First-principles data

ordered zinc-blende InGaAs$_2$, interstitial Cl diffusion, singly negative | RPA+ on HSE06's orbitals (remark: The lowest form's or the saddle's largest moves, in the smaller cell and then in HSE06, add up to over 0.8 Å, so HSE06's value is less sure; The program warned of gap_may_close; not checked against measurements) | barrier height for (0 0 1) in-plane migration 0.52 eV
double perovskite lanthanum zinc titanate, La-on-Zn antisite, defect formation energy minimized over growth conditions | r2SCAN with HSE06 band edges (remark: further charges may be stable) | energy of formation for net charge +1 with the electron chemical potential at the VBM -0.63 eV
(111) CuIrF$_6$ surface (No. 2), terminated by half a plane of F over 2 F and CuIr | DFT (r2SCAN) | γ$_{surf}$ 0.3 J/m^2
(103) SrAg$_2$InGe surface (No. 44), terminated by half a plane of In over Ge and, on the other side, terminated by half a plane of In over 2 Ag | DFT (r2SCAN) | avg. surface energy γ$_s$ 0.80 J/m^2 | mean tensile surface stress averaged over in-plane directions 0.6 N/m
Ba4MgSi2N6 (Fddd), Si vacancy | r2SCAN with HSE06 band edges | (+1/+2) double donor level above the valence band 1.71 eV | (+1/+2) double donor level below the conduction band 0.85 eV | (−1/+1) transition level above the valence band 1.82 eV | (−1/+1) transition level below the conduction band 0.74 eV | (−4/−3) transition level above the valence band 2.19 eV | (−4/−3) transition level below the conduction band 0.36 eV
AgInTeS (Cc), (010) surface, ending in InTeS over Ag | r2SCAN+rVV10 | γ$_{surf}$ 0.5 J/m^2
(110) Ag$_2$SbBS$_4$ surface (No. 31), terminated by Sb over S, from the bulk band edges | DFT (r2SCAN) | ionization potential 5.3 eV
Ba$_4$Ti$_3$O$_{10}$ (No. 42), O monovacancy, 8c site at fractional coordinates (0, 0.07, 0.52), growth optimized for forming this defect | r2SCAN with HSE06 band edges (remark: further charges may be stable) | energy of formation for net charge +2 with the electron chemical potential at the VBM -6.54 eV | energy of formation for net charge +1 with the electron chemical potential at the VBM -3.26 eV